First-principles data

## am-InGaZnO4, Zn atom (bonded to 4 O; 3.82 Å from the defect) at interstitial H (charge -1; as a hydroxyl; nearest metals Zn at 2.3 Å, Zn at 2.5 Å, Ga at 2.6 Å, Zn at 2.6 Å and Ga at 2.7 Å)
LAK on r2SCAN geometries results
remark: such values missed their lab check; a learned potential made the glass; metals trap two of the electrons, and in HSE06 such forms are almost never as stable as charge +1
electric quadrupole interaction constant C_Q(⁶⁷Zn): 22.7 MHz

## Si(100)-(2×1) passivated with one Cl per dimer atom (two per dimer), etch step (*Si)2(*SiCl)Si• + Br2(g) → (*Si)2(*SiCl)SiBr + Br(g) (the dangling bond taking Br from Br2), 1.18 nm² cell
rev-vdW-DF2//r2SCAN+rVV10 results
remark: r2SCAN+rVV10 missed its lab check on barriers; no saddle was found; semilocal DFT tends to lower or remove radicals' barriers
overall energy barrier, desorption included (largest energy rise from any state to any later state): 0.42 eV

## silicon dioxide (P3_121), α-quartz structure, in uniaxial strain normal to (0001), lateral lattice held
DFT-r2SCAN results
true stress σ at a tensile strain of 33%: 52.4 GPa
true stress σ at a tensile strain of 36%: 56.5 GPa
true stress σ at a tensile strain of 39%: 60.1 GPa
true stress σ at a tensile strain of 40.5%: 61.7 GPa
true stress σ at a tensile strain of 42%: 62.3 GPa
true stress σ at a tensile strain of 42.8%: 62.6 GPa

## hafnium dioxide (Pca2_1), substitutional Al impurity at the Hf site adjacent to a substitutional Si impurity at the Hf site, charge -3, C1 symmetry, local vibrational mode: the highest of 2, mainly a stretch of O-Si
HSE06 at r2SCAN's lattice results
remark: its lab check passed, but had no case like this
harmonic vibrational frequency: 863 cm^-1

## clean (0001) surface of ruthenium, reaction Hf(NEtMe)4 → Hf(NEtMe)3* + NEtMe* (Hf(NEtMe)4 = tetrakis(ethylmethylamido)hafnium) at a full inhibitor layer of butanethiol (bound by BuSH → C4H9S* + ½ H2; 5.7 per nm²), less one molecule per cell,, 1.57 nm² cell, gas at 10 Pa
transition-state theory on optB88-vdW//r2SCAN+rVV10 results
remark: not checked against measurements; from a constrained structure, not a true saddle; the final products' energy is unknown; with estimated vibrations
log10(net TOF / s⁻¹) at 150 °C, without competing reactions: -56.1
log10(net TOF / s⁻¹) at 250 °C, without competing reactions: -46.7
log10(net TOF / s⁻¹) at 350 °C, without competing reactions: -40.3

## vacuum-separated ZrO2 (011) slab containing 8 cation planes and constructed from the non-centrosymmetric orthorhombic structure (space group Pca2_1), polar axis c, bare, faces named by its polarization as cut
HSE06 on r2SCAN+rVV10 geometries results
remark: not checked against measurements
relative energy of the parent bulk polymorph, referenced to bulk monoclinic P21/c: 62.7 meV per cation

## pristine molybdenum (110) substrate, C atom (bonded to O and W; one of 3 alike) of intact adsorbed W(CO)6, coverage 0.89 per nm²
r2SCAN on r2SCAN+rVV10 geometries results
remark: partly dissociated, with a bond stretched by over 18%
Q_Bader of C (ground state): 0.90 e
C Bader charge (core-hole state, incl. hole charge): 0.24 e
core-hole-induced increase in the adsorbate's Bader electron count (overestimates CT): 0.93
difference between the highest and lowest initial-state C 1s shifts of like atoms: 0.22 eV